Calculated properties

At the DFT-r2SCAN level, tetragonal Mo5Ta4Ti [#123] shows a density of electronic states g(E) within roughly 0.2 eV on either side of the Fermi level of 0.895 states/eV per atom.
According to DFT-PBEsol, the (100) orthorhombic AuNb surface [#67] (3.6 Å film) has a density of electronic states g(E) within roughly 0.2 eV on either side of the Fermi level of 0.797 states/eV per atom.
According to r2SCAN+rVV10, the (010) orthorhombic NiMgSi surface [#62] (4.0 Å film) has a density of electronic states g(E) within roughly 0.2 eV on either side of the Fermi level of 0.485 states/eV per atom.
At the r2SCAN+rVV10 level, orthorhombic Al2NiRu2Nb [#38] shows a density of electronic states g(E) within roughly 0.2 eV on either side of the Fermi level of 0.594 states/eV per atom.
At the r2SCAN+D3(BJ)-ATM+SOC level, rhombohedral RhAg2Cl6 [#148] shows a density of electronic states g(E) within roughly 0.2 eV on either side of the Fermi level of 1.167 states/eV per atom.
At the DFT-HSE06 level, the (110) monoclinic Au8PdMg2 surface [#12] (11.6 Å film) shows a density of electronic states g(E) within roughly 0.2 eV on either side of the Fermi level of 0.246 states/eV per atom.
At the DFT-r2SCAN level, a slab model of the (100) surface of Sn3PdBa (about 10 Å thick, with Pt for the outermost Pd) (remark: doubtful) shows a density of electronic states g(E) within roughly 0.2 eV on either side of the Fermi level of 0.427 states/eV per atom.
At the vdW-DF-cx level, the (010) monoclinic AgPdS4 surface [#13] (7.7 Å film) shows a density of electronic states g(E) within roughly 0.2 eV on either side of the Fermi level of 0.560 states/eV per atom.
According to HISS, monoclinic CuAu4Pd3 [#12] has a density of electronic states g(E) within roughly 0.2 eV on either side of the Fermi level of 0.218 states/eV per atom.
At the vdW-DF3-opt2 level, the (10-10) surface of Y3NiZn2Al3 [P-62m] (6.0 Å film) shows a density of electronic states g(E) within roughly 0.2 eV on either side of the Fermi level of 0.993 states/eV per atom.
According to DFT (LDA), the (100) tetragonal W4Ti surface [#87] (10.6 Å film) has a density of electronic states g(E) within roughly 0.2 eV on either side of the Fermi level of 0.783 states/eV per atom.
According to DFT-PBEsol, the (110) surface of Sr4Mg3Al [P4/mmm] (11.4 Å film) (remark: doubtful) has a density of electronic states g(E) within roughly 0.2 eV on either side of the Fermi level of 1.078 states/eV per atom.
At the DFT-HSE06 level, the (100) tetragonal La2Mg5Ca surface [#139] (12.4 Å film) shows a density of electronic states g(E) within roughly 0.2 eV on either side of the Fermi level of 0.711 states/eV per atom.
According to DFT-PBEsol, the (001) monoclinic Cu2Pd6Ge surface [#12] (15.4 Å film) has a density of electronic states g(E) within roughly 0.2 eV on either side of the Fermi level of 0.581 states/eV per atom.
According to DFT-PBEsol, the (100) orthorhombic NiMoSi surface [#62] (11.9 Å film) has a density of electronic states g(E) within roughly 0.2 eV on either side of the Fermi level of 0.681 states/eV per atom.
At the DFT-HSE06 level, the (100) surface of CaMg2Zn9 [C2/m] (4.2 Å film) (remark: doubtful) shows a density of electronic states g(E) within roughly 0.2 eV on either side of the Fermi level of 0.376 states/eV per atom.
At the DFT-PBEsol level, the (001) monoclinic Ta3Hf2 surface [#12] (14.5 Å film) shows a density of electronic states g(E) within roughly 0.2 eV on either side of the Fermi level of 1.226 states/eV per atom.
At the r2SCAN+rVV10 level, the (110) cubic ZnCoY2 surface [#225] (4.8 Å film) shows a density of electronic states g(E) within roughly 0.2 eV on either side of the Fermi level of 0.912 states/eV per atom.
At the DFT-PBEsol level, the (10-10) hexagonal GaPd2Sc surface [#194] (7.4 Å film) shows a density of electronic states g(E) within roughly 0.2 eV on either side of the Fermi level of 0.659 states/eV per atom.
According to DFT (LDA), the (010) monoclinic IrTe5 surface [#12] (10.2 Å film) has a density of electronic states g(E) within roughly 0.2 eV on either side of the Fermi level of 0.559 states/eV per atom.
According to DFT-r2SCAN, a slab model of the (10-10) surface of Y3PSe2 (about 14 Å thick ({211} on the underlying cubic axes)) has a density of electronic states g(E) within roughly 0.2 eV on either side of the Fermi level of 0.392 states/eV per atom.
According to AM05, hexagonal MgCa5 [#187] has a density of electronic states g(E) within roughly 0.2 eV on either side of the Fermi level of 1.144 states/eV per atom.
At the MS-B86bl level, the (100) tetragonal PdRhLaSi2 surface [#119] (8.3 Å film) shows a density of electronic states g(E) within roughly 0.2 eV on either side of the Fermi level of 0.472 states/eV per atom.
According to SOGGA, a slab model of the (0001) surface of Ga2Mn2Si (about 10 Å thick (on the ordered crystal's own axes)) has a density of electronic states g(E) within roughly 0.2 eV on either side of the Fermi level of 0.562 states/eV per atom, a DOS spin polarization near E_F of 5.71 % and a maximum local spin moment of 2.790 Bohr magnetons.
According to DFT-HSE06, the (100) surface of TaRhNiCu [I-4m2] (3.8 Å film) has a density of electronic states g(E) within roughly 0.2 eV on either side of the Fermi level of 0.614 states/eV per atom.
At the rMS-RPBEl level, the (100) surface of CaAu2In2 [I4/mmm] (4.3 Å film) shows a density of electronic states g(E) within roughly 0.2 eV on either side of the Fermi level of 0.614 states/eV per atom.
According to DFT-r2SCAN, the (010) monoclinic Sc4BBr3Cl2 surface [#12] (7.2 Å film) has a density of electronic states g(E) within roughly 0.2 eV on either side of the Fermi level of 0.536 states/eV per atom.
At the DFT (LDA) level, the (101) tetragonal Zn2Pt3V surface [#123] (10.7 Å film) shows a density of electronic states g(E) within roughly 0.2 eV on either side of the Fermi level of 0.544 states/eV per atom.
According to r2SCAN+SOC, the (11-20) trigonal TcCs2F6 surface [#164] (12.4 Å film) (remark: doubtful: the average over energy may be far from the value at the Fermi level itself, and can even change the other way) has a density of electronic states g(E) within roughly 0.2 eV on either side of the Fermi level of 1.543 states/eV per atom.
According to SOGGA, the (110) surface of Zr5C2N3 [I4/mmm] (9.2 Å film) has a density of electronic states g(E) within roughly 0.2 eV on either side of the Fermi level of 0.216 states/eV per atom.
At the DFT-HSE06 level, the (111) cubic Pd3V surface [#221] (4.4 Å film) shows a density of electronic states g(E) within roughly 0.2 eV on either side of the Fermi level of 0.327 states/eV per atom, a DOS spin polarization near E_F of 67.77 % and a maximum local spin moment of 2.047 Bohr magnetons.
According to r2SCAN+rVV10, the (11-20) hexagonal HfBe2 surface [#191] (9.4 Å film) has a density of electronic states g(E) within roughly 0.2 eV on either side of the Fermi level of 0.888 states/eV per atom.